Formula & Case & Method & Remark & Result \\
\hline
NH2/NH-terminated β-Si3N4(0001) (6.0 NH2/nm², 6.0 NH/nm²) & etch step (*N)2(*NH)Si(OCH3) + HF(g) + H2O(g) → (*N)2(*NH)SiF + CH3OH(g) + H2O(g) (HF replacing OCH3, with H2O as the proton's relay), simulation cell of 1.50 nm² & RPBE//r2SCAN+rVV10 & r2SCAN+rVV10 missed its lab check on barriers; a lower path may exist; a proton is already shared or passed in the adsorbed state & ΔE‡ relative to the adsorbed reactants 2.09 eV \\
AlSb (110) surface, otherwise clean & reaction AsH3(g) + CH3* → AsH2* + CH4(g) (exchange with a surface group; the molecule's H atom bonds to the surface group's C atom, and the rest of the molecule stays on the surface) at a surface Al atom, H adsorbed on a neighbouring Sb atom, 1.61 nm² slab cell & ωB97M-V//r2SCAN+rVV10 & not checked against measurements & forward reaction barrier from the adsorbed state 1.24 eV; ΔETS with reactants at infinite separation as reference 0.33 eV; activation energy of the reverse reaction starting from the adsorbed products 1.37 eV \\
Ge(110), with one H on each top Ge atom & etch step (*Ge)(*GeH)2Ge(OH) + H2O(g) + NH3(g) → (*Ge)(*GeH)Ge(OH)2 + *GeH2 + NH3(g) (H2O breaking the Ge-Ge chain bond, with NH3 as the proton's relay), 1.36 nm² cell & HSE06-D3(BJ)//r2SCAN+rVV10 with a ωB97M-V cluster correction & r2SCAN+rVV10 missed its lab check on barriers & ΔE‡ relative to the adsorbed reactants 2.16 eV; saddle-point energy relative to the separated-reactant asymptote 1.39 eV; reverse barrier height measured from the adsorbed product state 0.67 eV \\
hydroxylated monoclinic HfO2(001), with 7.6 bridging OH per nm² & reaction O-H* + TiCl4 → O-TiCl3* + HCl (first ligand exchange), in-plane supercell area of 1.06 nm² & RPBE//r2SCAN+rVV10 & r2SCAN+rVV10 missed its lab check on barriers; a lower path may exist & barrier height ΔE‡ referenced to the adsorbed reactant state 0.74 eV; saddle-point energy relative to the reactant asymptote 0.69 eV; barrier for the reverse step from an intermediate 0.49 eV \\